{"compound": "ErRhSn (11-21)", "space_group": "P-62m", "method": "RPBE", "H adsorption energy (RPBE) [eV]": -0.368, "E_ads of CO (RPBE) [eV]": -1.47, "H adsorption energy minus CO adsorption energy (RPBE) [eV]": 1.11}
{"compound": "ScHf4C3N2", "space_group": "R-3m", "method": "DFT-r2SCAN", "theoretical VBM–CBM gap [eV]": 0.0}
{"compound": "Sr2YNbO6", "space_group": "P21/c", "method": "DFT-r2SCAN", "density [g/cm³]": 5.34, "energy relative to competing phases [meV/atom]": -34, "cohesive energy per atom [eV atom⁻¹]": 6.51}
{"compound": "CuInTi2 (101)", "space_group": "P4/mmm", "method": "r²SCAN+rVV10", "work function φ [eV]": 4.1}
{"compound": "Al7GaGd8O24", "space_group": "P-1", "method": "DFT-r2SCAN", "bulk elastic modulus [GPa]": 203}
{"compound": "RbTaO3", "space_group": "R3m", "method": "DFT-r2SCAN", "ΔEf [eV atom⁻¹]": -2.8}
{"compound": "Mn2Fe5Al", "space_group": "R-3m", "method": "DFT-r2SCAN", "V/N [Å^3/atom]": 13}
{"compound": "Bi2GaLa", "space_group": "P6/mmm", "method": "r²SCAN+rVV10", "remark": "with most of the surface rearranged", "elongation of the equilibrium crystal habit": 1, "particle flatness (Wulff model)": 1.139, "fraction of the Wulff shape covered by the predominant {hkl} family [%]": 38, "surface energy weighted by Wulff facet area fractions [J/m2]": 0.85, "E_form (5 nm NP) [eV atom⁻¹]": -0.502, "equilibrium morphology sphericity": 0.96}
{"compound": "Ni2Sc2Si", "space_group": "Immm", "method": "DFT-r2SCAN", "elongation of the equilibrium crystal habit": 1.03, "particle flatness (Wulff model)": 1.257, "fraction of the Wulff shape covered by the predominant {hkl} family [%]": 45, "surface energy weighted by Wulff facet area fractions [J/m2]": 1.64, "E_form (5 nm NP) [eV atom⁻¹]": -0.516, "equilibrium morphology sphericity": 0.94}
{"compound": "Bi16RhGe16Te47", "space_group": "P1", "method": "r²SCAN+rVV10", "net spin moment [Bohr magnetons per atom]": 0.0}
{"compound": "Mg3O4Sr", "space_group": "Pm-3m", "method": "DFT-r2SCAN", "bulk elastic modulus [GPa]": 132}
{"compound": "Cd2MgS3", "space_group": "Cmc21", "method": "HSE06 with spin-orbit coupling where it matters, averaged at 300 K, over all directions", "average hole effective mass (HSE06) [m_e]": 1.52}